Calculated properties

With ωB97X-D3(BJ), we obtain for gaseous W(CO)3(NH3) (name: amminetricarbonyltungsten) a maximum C-W-N angle of 157 degrees.
Calculations on gaseous TiF3Cl (name: chlorotrifluorotitanium) with ωB97M-V without VV10//ωB97X-D3(BJ) yield a μ of 0.13 D.